First-principles data

Compound; Symmetry; Functional; Remark; top zone-centre optical mode [1/cm]
NbFeSb; F-43m; DFT (PBE); without LO-TO splitting; 262